Computed values

## SnY₄Te₄ (C2/m), (0 1 0) surface plane, 4.3 Å thick film
r2SCAN meta-GGA results
electron affinity (EA): 3.99 eV

## PtIr₃ (P4/mmm), Ni at the Pt position, 1-in-8 replacement
r2SCAN meta-GGA results
substitutional energy: 0.02 eV

## YLaO₂ (R3̄m), (112̄0) surface plane, 13.4 Å thick film
GGA-PBEsol results
work function: 2.37 eV

## AuV (P2₁/m), (1 0 0) surface plane, 10.9 Å thick film
HSE06 hybrid DFT results
work function: 4.13 eV

## Cd4Se3S (P-43m)
GGA-PBEsol results
volume per atom: 27.3 Å3/atom

## AlCr₆P (Pm3̄), neutral Al vacancy, 32-atom supercell, referenced to the pure elements
BEEF-vdW results
formation energy: 2.78 eV

## Au6ZnGa (C2/m), neutral Au vacancy (next to 8 Au, 2 Ga and 2 Zn), 32-atom cell, from the pure elements
HSE06 hybrid DFT results
remark: doubtful: it includes the strain energy of another functional's geometry
formation energy: 0.29 eV

## Hg₂PoTe (P4/mmm), Sn at the Po position, 1-in-8 replacement
r2SCAN meta-GGA results
remark: doubtful
substitutional energy: 0.25 eV

## InSc₂Cu₃O₆ (C2/m)
optPBE-vdW results
ΔEf: -2.14 eV/atom

## NbFeSr₂O₆ (P2₁/c)
r2SCAN meta-GGA results
remark: not the ground state
maximum local spin moment: 4.068 μB

## ScNbSi (P4/nmm), neutral Sc vacancy, 24-atom cell, from the pure elements
GGA-PBEsol results
formation energy: 3.71 eV

## CdFrI₃ (C2/m), (0 0 1) surface plane, 12.2 Å thick film
r²SCAN+rVV10 results
ionization energy: 6.00 eV

## Pt3Si (Pnma), Au substituting for Pt (10-fold site), 4.17% Au
r2SCAN meta-GGA results
near-Fermi-level density of states (DOS, window half-width ≈ 0.4 eV): 0.307 states/eV per atom

## Y₈PSe₄S₃ (R3̄m), neutral C interstitial defect, supercell size: 32 atoms
HSE06 hybrid DFT results
near-Fermi-level density of states (DOS, window half-width ≈ 0.4 eV): 0.302 states/eV per atom

## RuAl2 (Fddd), (010) surface, 8.0 Å film
r²SCAN+rVV10 results
remark: doubtful: it includes the strain energy of another functional's geometry
E_surf: 2.81 J/m2

## Pb₃O₄ (Pbam)
r2SCAN meta-GGA results
calculated bandgap: 1.31 eV
lab value: Pb3O4 (red lead, P42/mbc): band gap = 2.14 eV

## ordered Cd₀.₈Zn₀.₂S₀.₂Se₀.₈ (R3m), neutral S interstitial, supercell size: 30 atoms
DFT-LDA results
calculated energy gap between occupied and unoccupied states: 0.077 eV

## ordered In₀.₅Al₀.₅As₀.₅Sb₀.₅ (P3m1), Pb at the In position (next to 1 As and 3 Sb), 1-in-8 replacement
r2SCAN meta-GGA results
substitutional energy: 1.26 eV

## 1T-HfTe2 (P-3m1), sheet, 1 layer
DFT-LDA results
near-Fermi-level density of states (DOS, window half-width ≈ 0.2 eV): 0.282 states/eV per atom

## VKSe₂ (P6₃/mmc), (112̄0) surface plane, 5.2 Å thick film
WC results
remark: doubtful: the cells may differ in a second way, such as a distortion that only some of them made, so their differences needn't come from the stated change
electron affinity (EA): 3.41 eV

## InPd₂Y₂ (P4/mbm), (1 0 0) surface plane, 15.3 Å thick film
DFT-LDA results
work function: 3.53 eV

## Al₆Au₂Ba₂Si₃ (I4mm), neutral Si vacancy (site 2 of 3), supercell size: 26 atoms
HSE06 hybrid DFT results
near-Fermi-level density of states (DOS, window half-width ≈ 0.4 eV): 0.223 states/eV per atom

## perovskite GaYO₃ (Pnma), Hf at the Y position, 1-in-8 replacement
r2SCAN meta-GGA results
remark: doubtful
substitutional energy: 3.15 eV

## V7Cr (I4/mmm), Nb substituting for Cr, 1 in 4
DFT-LDA results
near-Fermi-level density of states (DOS, window half-width ≈ 0.4 eV): 1.544 states/eV per atom